Relaxed structures from a DFT study of an N vacancy near the interface of Si3N4 on the polar faces of GaN

They can include metastable forms and reference structures, such as a clean host or a free molecule. Learned potentials proposed many of the starting structures, and made any amorphous part.

A periodic cell (Ga75H21N145Si50, charge -3), relaxed in r2SCAN:
291
Lattice="11.4786 0 0 -0.4415 11.4701 0 -0.2932 -0.2245 23.9293" pbc="T T T"
H 7.318 10.389 0.036
N 10.108 1.2 0.387
N 0.032 6.793 0.472
N 9.116 4.419 0.661
N 1.771 0.34 0.812
N 7.041 1.977 0.833
N 6.118 5.037 0.773
N 2.214 8.847 0.848
N 10.547 9.675 0.807
N 4.345 11.082 0.796
N 4.011 2.671 0.87
N 3.158 5.855 0.93
N 8.319 7.385 0.939
N 5.321 8.13 0.931
Ga 0.488 1.702 1.008
N 7.445 10.434 1.035
Ga 8.799 2.519 1.158
Ga 11.035 4.795 1.204
Ga 1.784 7.014 1.309
Ga 10.151 7.862 1.319
Ga 9.257 11.02 1.311
Ga 6.553 0.299 1.445
Ga 3.41 0.914 1.443
Ga 5.772 3.201 1.41
Ga 2.655 4.099 1.384
Ga 7.86 5.583 1.44
Ga 0.87 10.148 1.391
Ga 4.817 6.331 1.464
Ga 3.942 9.346 1.508
Ga 7.043 8.656 1.566
N 0.394 1.754 3.235
N 8.826 2.514 3.256
N 10.992 4.827 3.255
N 1.708 7.101 3.34
N 10.127 7.86 3.305
N 9.248 10.953 3.307
N 6.555 0.208 3.416
N 3.503 0.957 3.409
N 5.701 3.283 3.389
N 2.624 4.02 3.38
N 7.898 5.569 3.38
N 4.861 6.346 3.435
N 3.932 9.375 3.435
N 0.838 10.126 3.374
N 7.035 8.638 3.482
Ga 1.688 0.483 3.913
Ga 10.151 1.271 3.923
Ga 7.061 2.013 3.93
Ga 0.833 3.513 3.884
Ga 9.258 4.277 3.915
Ga 3.047 5.819 3.93
Ga -0.036 6.578 3.949
Ga 3.934 2.753 3.989
Ga 6.141 5.045 4.025
Ga 8.381 7.346 3.999
Ga 2.137 8.861 4.008
Ga 10.551 9.655 3.957
Ga 7.49 10.454 4
Ga 4.364 11.173 4.05
Ga 5.263 8.111 4.068
N 1.706 0.467 5.935
N 10.12 1.234 5.934
N 7.031 1.994 5.93
N 0.833 3.518 5.906
N 9.236 4.284 5.911
N 3.043 5.817 5.933
N -0.049 6.585 5.936
N 10.546 9.653 5.935
N 3.927 2.751 5.967
N 6.139 5.043 5.978
N 8.363 7.353 5.959
N 5.251 8.111 6.011
N 2.15 8.881 5.973
N 7.476 10.426 5.967
N 4.363 11.168 6.007
Ga 8.792 2.502 6.55
Ga 11.004 4.788 6.543
Ga 7.914 5.557 6.545
Ga 6.58 0.221 6.584
Ga 3.458 0.977 6.59
Ga 0.403 1.747 6.576
Ga 5.695 3.248 6.571
Ga 2.591 4.032 6.553
Ga 4.799 6.307 6.581
Ga 1.725 7.086 6.563
Ga 10.128 7.879 6.575
Ga 7.031 8.636 6.569
Ga 3.91 9.381 6.603
Ga 0.828 10.166 6.588
Ga 9.242 10.929 6.585
N 8.774 2.501 8.526
N 5.681 3.241 8.539
N 2.591 4.024 8.538
N 11.008 4.793 8.521
N 7.897 5.57 8.497
N 4.801 6.293 8.544
N 1.729 7.092 8.524
N 10.124 7.907 8.542
N 7.013 8.632 8.524
N 6.561 0.199 8.56
N 3.458 0.972 8.565
N 0.403 1.734 8.577
N 3.904 9.362 8.553
N 0.829 10.153 8.58
N 9.229 10.914 8.565
Ga 9.224 4.303 9.108
Ga 6.143 5.021 9.141
Ga -0.041 6.6 9.119
Ga 8.351 7.357 9.11
Ga 5.247 8.086 9.13
Ga 10.103 1.234 9.174
Ga 7.009 1.985 9.173
Ga 3.908 2.756 9.196
Ga 0.847 3.519 9.213
Ga 3.024 5.802 9.18
Ga 2.142 8.862 9.206
Ga 7.458 10.404 9.178
Ga 4.329 11.149 9.163
Ga 1.717 0.448 9.258
Ga 10.56 9.682 9.265
N 9.208 4.339 11.041
N -0.054 6.632 11.047
N 8.353 7.376 11.031
N 10.07 1.242 11.124
N 6.15 4.985 11.103
N 3.01 5.801 11.136
N 5.252 8.046 11.073
N 4.283 11.095 11.105
N 1.721 0.425 11.248
N 7 1.962 11.151
N 3.902 2.759 11.161
N 0.835 3.526 11.224
N 2.15 8.833 11.173
N 7.433 10.395 11.156
N 10.56 9.741 11.314
Ga 10.969 4.865 11.645
Ga 6.479 0.159 11.716
Ga 8.782 2.564 11.687
Ga 7.882 5.621 11.708
Ga 4.803 6.249 11.7
Ga 10.099 7.894 11.73
Ga 7.005 8.584 11.7
Ga 3.936 9.283 11.743
Ga 0.36 1.71 11.837
Ga 5.672 3.217 11.77
Ga 1.679 7.05 11.809
Ga 3.49 0.965 11.852
Ga 2.607 4.051 11.917
Ga 9.133 10.999 11.86
Ga 0.934 10.105 12.007
H 3.723 1.106 13.43
H 0.222 1.515 13.374
N 6.094 -0.002 13.548
N 8.949 2.941 13.542
N 10.797 5.188 13.58
N 8.086 5.764 13.628
N 5.005 6.092 13.6
N 9.997 7.807 13.627
N 6.982 8.264 13.588
N 1.397 7.12 13.731
N 4.055 8.675 13.736
N 2.936 4.265 13.796
N 9.02 -0.019 13.929
N 5.568 3.128 13.866
H -0.018 4.519 14.008
N 1.554 9.805 13.962
H 6.538 3.38 14.091
Si 9.155 4.561 14.08
H 4.258 9.608 14.127
Si 8.401 7.408 14.156
Si 5.49 7.6 14.197
Si -0.219 6.823 14.273
Si 4.538 4.641 14.362
H 0.432 2.637 14.462
Si 2.376 8.327 14.484
H 9.316 10.956 14.485
Si 5.595 1.322 14.597
Si 6.951 11.168 14.621
Si 8.835 1.704 14.707
N 0.535 3.385 15.151
N 7.256 1.369 15.272
Si 2.159 3.888 15.27
Si 0.882 10.576 15.268
N 1.51 0.783 15.51
N 9.2 4.31 15.744
N 10.658 10.624 15.692
N 3.351 2.715 15.839
N 4.648 0.445 15.91
N 10.097 1.813 15.892
N 5.685 7.642 15.902
N 8.465 7.843 15.86
N 6.579 10.167 15.924
N -0.399 6.762 16.015
N 4.679 4.817 16.089
Si 10.6 3.433 16.191
N 2.791 8.024 16.158
Si -0.113 0.784 16.299
Si 3.005 1.158 16.294
H 9.029 5.088 16.369
N 1.928 5.237 16.388
Si 7.033 8.582 16.447
Si 9.803 7.563 16.918
Si 4.357 7.906 16.899
N 1.277 9.999 16.902
Si 5.265 10.854 16.949
Si 4.512 3.324 16.989
H 6.451 2.097 17.123
Si 3.413 5.371 17.216
Si 0.48 5.718 17.175
Si -0.373 10.185 17.323
N 4.23 9.555 17.52
N 11.062 4.164 17.633
Si 2.494 9.139 17.633
N 5.674 2.364 17.729
H 6.846 6.004 17.792
N 2.567 1.331 17.937
N 10.292 8.899 17.95
N -0.138 0.313 18.013
N 9.414 6.4 18.095
N 4.034 6.681 18.094
N 7.077 8.771 18.143
N 6.805 0.113 18.196
N 3.448 3.969 18.189
H 2.026 0.589 18.356
N 0.604 6.722 18.584
Si 7.932 5.958 18.787
Si 7.356 10.368 18.904
Si 2.669 2.693 18.98
N 9.637 2.173 19.104
Si 10.046 3.849 19.095
Si 5.832 1.29 19.194
N 8.352 4.417 19.376
Si 10.581 6.478 19.409
N 2.084 8.827 19.352
Si 10.397 0.681 19.468
H 8.709 2.163 19.524
N 8.981 10.668 19.497
Si 6.487 8.104 19.701
Si 10.087 9.275 19.666
Si 4.251 6.245 19.839
N 4.951 -0.136 19.966
N 3.931 2.215 20.037
N 1.346 2.984 20.049
Si 1.597 7.216 19.965
N 5.384 4.882 20.126
N 10.947 4.94 20.094
N 7.478 6.839 20.206
N 4.877 7.897 20.248
N 2.574 5.836 20.301
N 9.868 7.746 20.319
N 6.63 9.712 20.316
N 6.43 2.481 20.401
Si 7.094 4.079 20.491
N 2.133 0.315 20.581
N -0.051 9.881 20.608
Si 1.697 10.052 20.618
Si 3.779 0.696 20.832
Si 4.905 3.353 20.774
Si 1.088 4.56 20.757
Si 4.749 9.676 20.817
H -0.408 10.704 21.125
N 10.991 0.936 21.198
Si 1.139 1.609 21.219
N 0.665 7.276 21.523
Si 8.669 7.296 21.48
H 0.122 8.137 21.515
N 3.109 9.831 21.704
Si 7.22 9.996 21.935
N 8.3 0.149 22.105
H 7.479 0.752 22.22
N 9.341 2.894 22.21
N 7.175 4.549 22.172
N 9.494 5.966 22.341
N 8.154 8.651 22.336
N 4.496 3.637 22.407
N 0.696 4.7 22.43
N 5.498 10.026 22.416
N 4.194 0.908 22.473
Si 9.631 1.289 22.455
N 1.853 2.312 22.605
H 5.153 6.184 22.623
Si -0.219 6.15 22.67
Si 8.79 4.337 22.804
Si 5.65 4.829 22.956
Si 4.066 10.782 22.98
Si 3.514 2.362 23.089
Si 0.776 3.405 23.72
H 10.221 9.433 23.714
H 5.057 7.949 23.84
H 1.973 8.649 23.756
H 7.966 7.325 23.855

A periodic cell (Ga75H21N145Si50, charge -2, net moment 1 μB), relaxed in r2SCAN:
291
Lattice="11.4786 0 0 -0.4415 11.4701 0 -0.2932 -0.2245 23.9293" pbc="T T T"
H 7.314 10.393 0.03
N 10.118 1.207 0.388
N 0.037 6.686 0.508
N 9.136 4.41 0.652
N 1.745 0.405 0.827
N 7.033 1.975 0.813
N 6.13 5.037 0.771
N 2.199 8.869 0.834
N 10.559 9.653 0.788
N 4.332 11.089 0.796
N 4.009 2.68 0.876
N 3.181 5.896 0.904
N 8.329 7.384 0.933
N 5.33 8.145 0.923
N 7.45 10.44 1.027
Ga 0.421 1.708 1.11
Ga 8.785 2.507 1.161
Ga 10.995 4.77 1.229
Ga 1.8 7.034 1.321
Ga 10.162 7.843 1.328
Ga 9.262 11.003 1.305
Ga 6.551 0.298 1.444
Ga 5.779 3.205 1.414
Ga 2.708 4.144 1.371
Ga 7.869 5.586 1.436
Ga 0.867 10.18 1.38
Ga 3.411 0.921 1.455
Ga 4.84 6.348 1.465
Ga 3.941 9.349 1.505
Ga 7.053 8.66 1.562
N 0.393 1.764 3.228
N 8.828 2.512 3.245
N 11.01 4.817 3.228
N 1.718 7.105 3.334
N 10.136 7.856 3.302
N 9.256 10.951 3.297
N 6.559 0.21 3.409
N 3.506 0.962 3.41
N 5.708 3.286 3.385
N 2.632 4.03 3.36
N 7.911 5.567 3.371
N 4.871 6.349 3.429
N 3.936 9.377 3.428
N 0.842 10.133 3.36
N 7.042 8.639 3.475
Ga 1.695 0.481 3.923
Ga 10.145 1.268 3.93
Ga 7.061 2.012 3.937
Ga 0.852 3.518 3.897
Ga 9.261 4.272 3.915
Ga 3.059 5.826 3.94
Ga -0.025 6.58 3.947
Ga 3.941 2.758 3.991
Ga 6.15 5.047 4.025
Ga 8.386 7.347 4
Ga 2.142 8.868 4.008
Ga 10.558 9.654 3.957
Ga 7.494 10.454 4
Ga 5.27 8.115 4.069
Ga 4.37 11.174 4.051
N 1.708 0.47 5.929
N 10.126 1.235 5.926
N 7.036 1.995 5.927
N 0.841 3.519 5.898
N 9.246 4.284 5.899
N 3.049 5.818 5.93
N -0.043 6.581 5.924
N 10.552 9.653 5.928
N 3.93 2.755 5.961
N 6.146 5.044 5.973
N 8.368 7.354 5.953
N 5.255 8.113 6.006
N 2.152 8.883 5.966
N 7.481 10.427 5.961
N 4.366 11.169 6.003
Ga 11.01 4.788 6.547
Ga 7.92 5.557 6.545
Ga 6.585 0.221 6.587
Ga 3.463 0.98 6.591
Ga 0.407 1.748 6.582
Ga 8.796 2.503 6.552
Ga 5.7 3.25 6.574
Ga 2.599 4.034 6.56
Ga 4.807 6.309 6.584
Ga 1.73 7.088 6.564
Ga 10.133 7.878 6.574
Ga 7.035 8.637 6.571
Ga 3.914 9.382 6.605
Ga 0.831 10.166 6.592
Ga 9.246 10.927 6.587
N 8.778 2.501 8.521
N 5.684 3.241 8.536
N 2.593 4.024 8.536
N 11.011 4.792 8.517
N 7.901 5.569 8.493
N 4.804 6.293 8.541
N 1.731 7.092 8.52
N 10.128 7.906 8.537
N 7.016 8.632 8.521
N 6.564 0.199 8.558
N 3.46 0.973 8.56
N 0.406 1.735 8.573
N 3.906 9.362 8.55
N 0.832 10.154 8.576
N 9.232 10.914 8.56
Ga 9.227 4.302 9.11
Ga 6.146 5.021 9.143
Ga -0.038 6.6 9.121
Ga 8.354 7.357 9.11
Ga 5.249 8.086 9.132
Ga 10.105 1.234 9.176
Ga 7.011 1.984 9.175
Ga 3.911 2.756 9.198
Ga 0.85 3.519 9.218
Ga 3.027 5.803 9.182
Ga 2.145 8.863 9.208
Ga 7.46 10.403 9.18
Ga 4.332 11.149 9.164
Ga 1.72 0.448 9.26
Ga 10.562 9.682 9.266
N 9.21 4.338 11.04
N -0.053 6.632 11.047
N 8.354 7.376 11.03
N 10.072 1.241 11.123
N 6.152 4.985 11.102
N 3.011 5.801 11.136
N 5.252 8.045 11.073
N 4.284 11.095 11.103
N 1.722 0.425 11.246
N 7.001 1.962 11.15
N 3.903 2.758 11.16
N 0.836 3.526 11.223
N 2.15 8.832 11.172
N 7.434 10.394 11.155
N 10.561 9.74 11.311
Ga 10.97 4.864 11.647
Ga 6.479 0.158 11.716
Ga 8.783 2.563 11.689
Ga 7.883 5.62 11.708
Ga 4.804 6.248 11.701
Ga 10.1 7.894 11.73
Ga 7.005 8.583 11.701
Ga 3.937 9.282 11.744
Ga 0.361 1.71 11.838
Ga 5.674 3.217 11.771
Ga 1.679 7.049 11.81
Ga 3.491 0.964 11.853
Ga 2.608 4.05 11.918
Ga 9.133 10.999 11.861
Ga 0.935 10.104 12.006
H 3.723 1.106 13.431
H 0.224 1.514 13.375
N 6.091 -0.005 13.548
N 8.947 2.939 13.543
N 10.795 5.187 13.581
N 8.085 5.764 13.627
N 5.004 6.089 13.601
N 9.995 7.807 13.628
N 6.979 8.264 13.59
N 1.396 7.118 13.731
N 4.053 8.672 13.737
N 2.935 4.262 13.798
N 9.017 -0.02 13.93
N 5.566 3.126 13.868
H -0.019 4.519 14.008
N 1.553 9.805 13.962
H 6.536 3.378 14.095
Si 9.153 4.56 14.08
H 4.257 9.606 14.127
Si 8.399 7.407 14.155
Si 5.488 7.598 14.197
Si -0.221 6.822 14.271
Si 4.537 4.638 14.363
H 0.427 2.637 14.463
Si 2.375 8.326 14.483
H 9.312 10.954 14.484
Si 5.592 1.32 14.596
Si 6.948 11.165 14.622
Si 8.83 1.703 14.709
N 0.531 3.383 15.154
N 7.252 1.366 15.275
Si 2.156 3.886 15.27
Si 0.879 10.574 15.267
N 1.506 0.782 15.514
N 9.198 4.311 15.745
N 10.655 10.622 15.691
N 3.347 2.714 15.845
N 4.643 0.443 15.912
N 10.092 1.813 15.896
N 5.68 7.638 15.905
N 8.461 7.843 15.86
N 6.574 10.165 15.926
N -0.401 6.763 16.016
N 4.677 4.814 16.094
Si 10.596 3.433 16.192
N 2.787 8.023 16.162
Si -0.117 0.783 16.294
Si 3.001 1.156 16.297
H 9.026 5.09 16.367
N 1.925 5.235 16.391
Si 7.028 8.579 16.445
Si 9.799 7.563 16.913
Si 4.353 7.904 16.901
N 1.273 9.998 16.904
Si 5.259 10.85 16.946
Si 4.507 3.322 16.992
H 6.441 2.09 17.122
Si 3.409 5.369 17.216
Si 0.478 5.719 17.172
Si -0.378 10.182 17.32
N 4.227 9.552 17.527
N 11.059 4.164 17.636
Si 2.49 9.139 17.631
N 5.669 2.359 17.735
H 6.835 6.001 17.796
N 2.561 1.328 17.942
N -0.143 0.31 18.013
N 10.287 8.897 17.95
N 9.407 6.399 18.092
N 4.025 6.678 18.1
N 7.072 8.765 18.146
N 6.804 0.108 18.197
N 3.444 3.968 18.196
H 2.004 0.59 18.348
N 0.598 6.724 18.587
Si 7.927 5.958 18.785
Si 7.351 10.361 18.902
Si 2.664 2.69 18.981
N 9.632 2.173 19.109
Si 10.042 3.848 19.092
Si 5.84 1.283 19.191
N 8.348 4.417 19.378
Si 10.571 6.478 19.4
N 2.078 8.827 19.358
Si 10.387 0.675 19.457
H 8.704 2.164 19.527
N 8.975 10.664 19.501
Si 6.479 8.1 19.7
Si 10.084 9.272 19.663
Si 4.241 6.244 19.838
N 4.949 -0.134 19.969
Si 1.586 7.222 19.966
N 3.91 2.219 20.054
N 1.347 2.982 20.069
N 5.375 4.882 20.135
N 10.943 4.943 20.096
N 7.473 6.836 20.209
N 2.555 5.832 20.307
N 9.867 7.742 20.319
N 4.87 7.894 20.254
N 6.623 9.709 20.318
N 6.422 2.48 20.402
Si 7.082 4.082 20.482
N 2.125 0.316 20.595
N -0.056 9.876 20.613
Si 1.69 10.051 20.622
Si 1.09 4.572 20.735
Si 3.774 0.695 20.83
Si 4.897 3.349 20.774
Si 4.746 9.675 20.817
H -0.418 10.694 21.133
N 10.981 0.928 21.197
Si 1.12 1.602 21.216
N 0.659 7.283 21.547
Si 8.664 7.299 21.474
H 0.111 8.141 21.527
N 3.105 9.833 21.707
Si 7.217 9.995 21.934
N 8.297 0.149 22.116
H 7.476 0.749 22.247
N 9.367 2.896 22.215
N 7.175 4.537 22.171
N 9.493 5.969 22.346
N 8.154 8.651 22.338
Si 9.632 1.286 22.439
N 4.485 3.638 22.411
N 0.696 4.705 22.42
N 5.495 10.03 22.419
N 4.178 0.908 22.476
N 1.819 2.29 22.646
H 5.16 6.184 22.623
Si -0.226 6.146 22.66
Si 8.79 4.335 22.788
Si 5.65 4.828 22.953
Si 4.061 10.782 22.978
Si 3.521 2.358 23.097
Si 0.861 3.438 23.664
H 1.971 8.661 23.742
H 10.217 9.415 23.696
H 7.978 7.332 23.85
H 5.065 7.962 23.832

A periodic cell (Ga75H21N145Si50, charge -1), relaxed in r2SCAN:
291
Lattice="11.4786 0 0 -0.4415 11.4701 0 -0.2932 -0.2245 23.9293" pbc="T T T"
H 7.471 10.211 0.028
N 10.273 1.298 0.438
N 0.031 6.721 0.5
N 9.125 4.403 0.663
N 1.784 0.342 0.842
N 7.057 1.934 0.794
N 6.115 4.958 0.772
N 2.21 8.779 0.842
N 10.569 9.644 0.798
N 4.355 11.046 0.787
N 3.932 2.647 0.881
N 8.31 7.343 0.928
N 5.261 7.998 0.912
N 2.976 5.571 0.964
N 7.5 10.377 1.022
Ga 8.803 2.493 1.233
Ga 11.035 4.79 1.17
Ga 10.14 7.842 1.341
Ga 9.322 11.024 1.333
Ga 6.591 0.233 1.413
Ga 0.717 1.795 1.384
Ga 5.746 3.13 1.408
Ga 4.688 6.159 1.432
Ga 1.786 6.946 1.354
Ga 0.888 10.127 1.399
Ga 3.448 0.845 1.481
Ga 7.838 5.552 1.459
Ga 3.944 9.293 1.491
Ga 2.477 3.815 1.575
Ga 7.005 8.589 1.558
N 11.035 4.767 3.188
N 8.841 2.47 3.262
N 10.13 7.816 3.306
N 9.261 10.912 3.312
N 6.575 0.162 3.384
N 3.52 0.906 3.435
N 0.403 1.678 3.391
N 5.703 3.222 3.377
N 7.902 5.523 3.379
N 4.835 6.277 3.396
N 1.724 7.053 3.351
N 3.94 9.329 3.415
N 0.851 10.081 3.376
N 2.63 3.953 3.525
N 7.024 8.584 3.465
Ga 7.062 1.962 3.946
Ga 9.275 4.242 3.913
Ga 1.724 0.405 4.006
Ga 10.137 1.208 3.991
Ga 0.836 3.46 3.99
Ga 6.132 4.993 4.02
Ga 3.047 5.765 3.988
Ga -0.027 6.536 3.951
Ga 8.378 7.307 4.006
Ga 2.151 8.818 4.02
Ga 10.565 9.613 3.975
Ga 7.494 10.399 3.995
Ga 3.96 2.686 4.06
Ga 5.253 8.044 4.052
Ga 4.391 11.117 4.056
N 7.039 1.96 5.929
N 9.25 4.254 5.894
N -0.047 6.545 5.925
N 10.554 9.62 5.94
N 1.721 0.425 5.984
N 10.117 1.197 5.967
N 3.941 2.706 6.012
N 0.825 3.485 5.963
N 6.14 5.005 5.966
N 3.046 5.784 5.964
N 8.365 7.321 5.952
N 5.251 8.066 5.992
N 2.155 8.846 5.974
N 7.481 10.388 5.955
N 4.377 11.127 6.006
Ga 7.915 5.525 6.541
Ga 6.591 0.184 6.596
Ga 3.478 0.931 6.631
Ga 0.405 1.705 6.619
Ga 8.794 2.476 6.569
Ga 5.708 3.216 6.597
Ga 2.6 3.995 6.587
Ga 11.001 4.763 6.581
Ga 4.807 6.273 6.598
Ga 1.726 7.055 6.58
Ga 10.13 7.845 6.579
Ga 7.027 8.601 6.567
Ga 3.918 9.341 6.609
Ga 0.834 10.121 6.621
Ga 9.24 10.886 6.605
N 8.776 2.485 8.533
N 11.006 4.776 8.54
N 7.898 5.548 8.489
N 1.727 7.071 8.53
N 10.125 7.885 8.539
N 7.011 8.612 8.517
N 6.566 0.179 8.563
N 3.464 0.947 8.589
N 0.406 1.71 8.601
N 5.688 3.221 8.552
N 2.593 4.001 8.558
N 4.805 6.271 8.55
N 3.907 9.339 8.553
N 0.832 10.13 8.597
N 9.229 10.892 8.572
Ga 9.22 4.287 9.122
Ga -0.042 6.585 9.134
Ga 8.35 7.338 9.107
Ga 5.249 8.066 9.135
Ga 10.101 1.214 9.188
Ga 7.013 1.964 9.187
Ga 3.913 2.736 9.213
Ga 0.847 3.5 9.234
Ga 6.147 5.003 9.152
Ga 3.025 5.783 9.19
Ga 2.146 8.84 9.218
Ga 7.458 10.381 9.184
Ga 4.336 11.124 9.176
Ga 1.721 0.427 9.282
Ga 10.559 9.662 9.275
N 9.204 4.336 11.049
N 8.349 7.372 11.026
N 10.069 1.238 11.134
N 6.149 4.98 11.108
N 3.009 5.796 11.142
N -0.056 6.63 11.056
N 5.249 8.04 11.073
N 4.284 11.085 11.114
N 7 1.955 11.16
N 3.902 2.752 11.174
N 0.832 3.522 11.238
N 2.149 8.825 11.178
N 7.433 10.388 11.157
N 1.724 0.422 11.269
N 10.559 9.736 11.313
Ga 6.48 0.15 11.718
Ga 8.78 2.561 11.697
Ga 10.965 4.863 11.652
Ga 7.877 5.62 11.71
Ga 4.801 6.246 11.701
Ga 10.093 7.893 11.726
Ga 7.001 8.58 11.696
Ga 3.934 9.275 11.745
Ga 5.674 3.215 11.775
Ga 1.678 7.044 11.816
Ga 3.497 0.958 11.862
Ga 0.357 1.707 11.851
Ga 2.606 4.047 11.92
Ga 9.132 10.995 11.861
Ga 0.931 10.099 12.006
H 3.77 1.125 13.445
H 0.206 1.525 13.389
N 6.09 0.001 13.549
N 8.94 2.959 13.548
N 10.785 5.208 13.584
N 8.074 5.783 13.628
N 5.005 6.105 13.6
N 9.984 7.828 13.624
N 6.971 8.286 13.587
N 1.39 7.135 13.738
N 4.047 8.685 13.739
N 2.934 4.284 13.798
N 9.011 0.003 13.936
N 5.564 3.143 13.869
H -0.026 4.544 14.008
N 1.552 9.823 13.957
H 6.533 3.393 14.099
Si 9.142 4.581 14.078
Si 8.388 7.428 14.147
H 4.255 9.623 14.118
Si 5.484 7.616 14.192
Si -0.231 6.847 14.263
Si 4.538 4.657 14.358
H 0.43 2.667 14.455
Si 2.369 8.346 14.48
H 9.309 10.978 14.488
Si 5.577 1.335 14.574
Si 6.946 11.186 14.621
Si 8.82 1.724 14.71
N 0.532 3.408 15.153
Si 0.875 10.608 15.249
N 7.239 1.386 15.274
Si 2.154 3.919 15.267
N 1.501 0.815 15.503
N 9.187 4.337 15.746
N 10.65 10.656 15.674
N 4.634 0.472 15.906
N 10.079 1.847 15.908
N 3.34 2.749 15.85
N 5.676 7.664 15.903
N 8.449 7.875 15.851
N 6.572 10.191 15.931
N -0.41 6.804 16.011
N 4.681 4.843 16.089
Si 10.596 3.469 16.178
N 2.786 8.057 16.166
Si -0.122 0.815 16.282
Si 2.994 1.188 16.287
H 9.025 5.128 16.356
N 1.928 5.274 16.391
Si 7.02 8.604 16.443
Si 9.783 7.601 16.896
Si 4.355 7.941 16.897
N 1.267 10.037 16.888
Si 5.251 10.883 16.924
Si 4.503 3.355 16.986
H 6.395 2.083 17.079
Si 3.419 5.408 17.206
Si 0.477 5.77 17.154
Si -0.384 10.211 17.299
N 4.228 9.591 17.525
N 11.055 4.224 17.614
Si 2.492 9.187 17.605
N 5.661 2.381 17.725
H 6.791 6.061 17.825
N 2.552 1.365 17.934
N 10.272 8.935 17.935
N -0.161 0.33 18.002
N 9.373 6.45 18.085
N 4.045 6.713 18.096
N 6.809 0.145 18.181
N 3.454 4.013 18.198
N 7.064 8.791 18.152
H 1.989 0.632 18.34
N 0.58 6.778 18.58
H 8.708 2.153 18.684
Si 7.899 6.009 18.791
Si 7.341 10.39 18.882
Si 2.645 2.738 18.955
N 9.63 2.225 19.105
Si 10.029 3.909 19.055
Si 5.851 1.301 19.167
N 8.321 4.443 19.335
N 2.079 8.891 19.334
Si 10.351 0.71 19.428
Si 10.543 6.538 19.374
N 8.95 10.704 19.497
Si 10.072 9.322 19.64
Si 6.476 8.151 19.719
Si 4.249 6.298 19.826
Si 1.578 7.307 19.937
N 4.928 -0.059 19.957
N 1.307 3.052 20.023
N 3.826 2.292 20.094
N 10.907 5 20.06
N 5.383 4.914 20.168
N 7.464 6.878 20.237
N 2.542 5.9 20.26
N 9.857 7.797 20.311
N 4.867 7.946 20.266
N 6.613 9.78 20.314
N 6.376 2.492 20.38
Si 7.074 4.063 20.437
N 2.092 0.371 20.568
Si 1.105 4.688 20.614
N -0.065 9.927 20.58
Si 1.679 10.106 20.596
Si 3.737 0.753 20.821
Si 4.863 3.38 20.776
Si 4.744 9.755 20.804
N 10.96 0.957 21.144
Si 1.083 1.655 21.149
H -0.427 10.743 21.095
N 0.672 7.42 21.532
Si 8.656 7.388 21.471
H 0.14 8.289 21.494
N 3.1 9.896 21.679
Si 7.219 10.118 21.923
N 8.345 0.287 22.19
N 7.296 4.352 22.165
N 0.75 4.9 22.288
N 8.156 8.76 22.317
N 9.999 3.057 22.426
N 4.458 3.646 22.424
N 9.505 6.049 22.35
N 5.494 10.166 22.393
N 4.021 0.955 22.496
Si 9.783 1.29 22.508
H 7.555 0.827 22.567
H 5.403 6.127 22.594
Si -0.194 6.296 22.635
N 1.557 2.38 22.672
Si 8.901 4.41 22.828
Si 5.733 4.732 22.958
Si 4.023 10.835 22.97
Si 3.38 2.422 23.112
Si 0.208 3.521 23.129
H 1.958 8.573 23.748
H 10.227 9.412 23.706
H 7.962 7.257 23.846
H 5.007 7.826 23.822
